Calculated properties

1. CsAu3 [R-3]: DFT-r2SCAN E_f -0.20 eV atom⁻¹
2. FeH [F-43m]: DFT-r2SCAN E_f 0.12 eV atom⁻¹
3. Ti2O2F [I4/mmm]: DFT-r2SCAN E_f -3.07 eV atom⁻¹
4. Li4ZnSb2 [R3m]: r²SCAN+rVV10 E_f -0.59 eV atom⁻¹
5. LuY2ScCl6 [Cm]: r²SCAN+rVV10 E_f -2.17 eV atom⁻¹
6. Tl2FeIF4 [P4/mmm]: DFT-r2SCAN E_f -1.99 eV atom⁻¹
7. ThGeMoO7 [R3m]: DFT-r2SCAN E_f -2.55 eV atom⁻¹
8. Hg3Ta2(SO4)F10 [Fdd2]: r²SCAN+rVV10 E_f -2.50 eV atom⁻¹
9. Tl5BiO4 [P2/m]: optB86b-vdW E_f -0.75 eV atom⁻¹
10. NaLi2Sn2 [I4/mmm]: DFT-r2SCAN E_f -0.30 eV atom⁻¹
11. W4ReP5 [P-6m2]: DFT-r2SCAN E_f -0.36 eV atom⁻¹
12. Zr2CdN [P63/mmc]: DFT-r2SCAN E_f -1.07 eV atom⁻¹